{"compound": "Hf2Ti3VN6", "space_group": "Pm, No. 6", "method": "PBEsol", "remark": "doubtful: it relaxed to a cell whose proportions differ from the given one's by over 8%", "mean density of states in a window of roughly ±0.4 eV centred on E_F [states/eV per atom]": 0.476, "spin polarisation near the Fermi level [%]": 12.98, "maximum spin magnetic moment on a single atom [Bohr magnetons]": 0.745}
{"compound": "Ir2Co3", "space_group": "I4/mmm", "system": "Pd substituting for Ir, 1 in 10", "method": "HSE06", "remark": "doubtful: the cells may be in different spin or electronic states, so their differences needn't come from the stated change", "mean density of states in a window of roughly ±0.4 eV centred on E_F [states/eV per atom]": 0.486, "spin polarisation near the Fermi level [%]": -8.37, "total spin moment m_s of the cell [Bohr magnetons]": 34.93}
{"compound": "ZrTi2Ni4Si4", "space_group": "Immm, No. 71", "method": "BEEF-vdW", "mean density of states in a window of roughly ±0.4 eV centred on E_F [states/eV per atom]": 0.532}
{"compound": "Ir3Rh", "space_group": "P4/mmm", "system": "neutral Ir vacancy (next to 12 Ir), 32-atom cell", "method": "PBEsol", "mean density of states in a window of roughly ±0.4 eV centred on E_F [states/eV per atom]": 1.062}
{"compound": "In4N3P", "space_group": "P3m1", "system": "Ga substituting for In (site 2 of 4), 1 in 16", "method": "r2SCAN+SOC", "mean density of states in a window of roughly ±0.4 eV centred on E_F [states/eV per atom]": 0.076}
{"compound": "CoCu", "space_group": "R3m, No. 160", "system": "Au-on-Cu substitution (Au(Cu)) (site 4 of 4), dopant: Au, 25%", "method": "PBEsol", "mean density of states in a window of roughly ±0.4 eV centred on E_F [states/eV per atom]": 0.887, "spin polarisation near the Fermi level [%]": -61.68, "total spin moment m_s of the cell [Bohr magnetons]": 6.462, "maximum spin magnetic moment on a single atom [Bohr magnetons]": 1.698}
{"compound": "NbPtCu", "space_group": "P-6m2, No. 187", "system": "neutral Cu vacancy (V(Cu)), 36 atoms per supercell", "method": "r2SCAN+SOC", "mean density of states in a window of roughly ±0.4 eV centred on E_F [states/eV per atom]": 0.595}
{"compound": "Zr4C3P", "space_group": "P63/mmc, No. 194", "system": "neutral H interstitial (H(i)), 48 atoms per supercell", "method": "PBEsol", "mean density of states in a window of roughly ±0.4 eV centred on E_F [states/eV per atom]": 0.227}
{"compound": "Pt7Ag5", "space_group": "Pmm2, No. 25", "method": "OFR2", "mean density of states in a window of roughly ±0.4 eV centred on E_F [states/eV per atom]": 0.755}
{"compound": "Cu3Si", "space_group": "C2/m, No. 12", "system": "neutral C interstitial (C(i)), 32 atoms per supercell", "method": "HSE03", "mean density of states in a window of roughly ±0.4 eV centred on E_F [states/eV per atom]": 0.218}
{"compound": "CuGaCr4S8", "space_group": "F-43m", "system": "neutral Cu-on-Cr antisite, 28-atom cell", "method": "PBEsol", "remark": "not the ground state; doubtful: the moment doesn't fit the electron count, so bands are partly filled on this k-mesh", "mean density of states in a window of roughly ±0.4 eV centred on E_F [states/eV per atom]": 0.340, "spin polarisation near the Fermi level [%]": 65.13, "total spin moment m_s of the cell [Bohr magnetons]": 18.8, "maximum spin magnetic moment on a single atom [Bohr magnetons]": 2.676}
{"compound": "ZnCo5Al3Si6", "space_group": "C2/m, No. 12", "system": "dopants close together", "method": "HSE06", "mean density of states in a window of roughly ±0.4 eV centred on E_F [states/eV per atom]": 0.172}
{"compound": "MgPd14In", "space_group": "P4/mmm, No. 123", "system": "neutral Pd vacancy (V(Pd)) (site 2 of 5), 32 atoms per supercell", "method": "GAM", "mean density of states in a window of roughly ±0.4 eV centred on E_F [states/eV per atom]": 1.133}
{"compound": "Ta2TiC3", "space_group": "P-3m1", "method": "r2SCAN+SOC", "mean density of states in a window of roughly ±0.4 eV centred on E_F [states/eV per atom]": 0.297}
{"compound": "MoPd3", "space_group": "I4/mmm", "system": "neutral Mo-on-Pd antisite (site 2 of 2), 36-atom cell", "method": "r²SCAN", "mean density of states in a window of roughly ±0.4 eV centred on E_F [states/eV per atom]": 0.788}
{"compound": "Ti3WCu2", "space_group": "P4/mmm, No. 123", "system": "Pd-on-Cu substitution (Pd(Cu)), dopant: Pd, 12.5%", "method": "HSE06", "mean density of states in a window of roughly ±0.4 eV centred on E_F [states/eV per atom]": 0.806}